DFT results

When MoRu5 (space group Cmmm) is calculated with vdW-DF2, the spectral reflectance at 589 nm is 73.45 %, the optical constant n at 589 nm is 3.596, the k at 589 nm is 5.750, the optical constant n at 193 nm is 0.618 and the k at 193 nm is 2.397.

When trigonal CuCoRhF<sub>6</sub> (space group P312, No. 149) is calculated with r²SCAN (remark: doubtful: the run may have ended in a false, metastable or unconverged electronic or spin state), the spectral reflectance at 589 nm is 19.82 %, the optical constant n at 589 nm is 1.107, the k at 589 nm is 1.041 and the optical constant n at 193 nm is 2.169.

When monoclinic WPtS<sub>3</sub>Se (space group Pm, No. 6) is calculated with rev-vdW-DF2, the spectral reflectance at 589 nm is 37.67 %, the optical constant n at 589 nm is 2.976, the k at 589 nm is 1.813, the optical constant n at 193 nm is 1.804 and the k at 193 nm is 1.879.

We ran r²SCAN on tetragonal V<sub>3</sub>Re<sub>5</sub> (space group P4/mmm, No. 123) (remark: doubtful: two programs disagree under PBEsol) and found that its spectral reflectance at 589 nm is 51.26 %, its k at 589 nm is 2.696 and its k at 193 nm is 3.109.

We ran r²SCAN on monoclinic La<sub>4</sub>NiPt<sub>3</sub>Sn<sub>2</sub> (space group Cm, No. 8) (+2% (010) biaxial strain, out-of-plane dimension fixed) and found that its spectral reflectance at 589 nm is 50.16 %, its optical constant n at 589 nm is 2.971, its k at 589 nm is 2.841, its optical constant n at 193 nm is 1.146 and its k at 193 nm is 2.059.

We ran GGA-PBEsol on trigonal Ga<sub>4</sub>NP<sub>3</sub> (space group P3m1, No. 156) (uniaxial [1-100] strain of +1%) and found that its spectral reflectance at 589 nm is 31.14 %, its optical constant n at 589 nm is 3.509, its k at 589 nm is 0.233, its optical constant n at 193 nm is 1.502 and its k at 193 nm is 2.794.

When hexagonal Nb<sub>4</sub>PbGaC<sub>2</sub> (space group P-6m2, No. 187) is calculated with WC, the spectral reflectance at 589 nm is 51.12 %, the optical constant n at 589 nm is 3.598, the k at 589 nm is 2.882, the optical constant n at 193 nm is 1.781 and the k at 193 nm is 2.576.

When TaS2 (space group R-3m) is calculated with LDA, the spectral reflectance at 589 nm is 31.25 %, the optical constant n at 589 nm is 1.574, the k at 589 nm is 1.591, the optical constant n at 193 nm is 2.489 and the k at 193 nm is 2.205.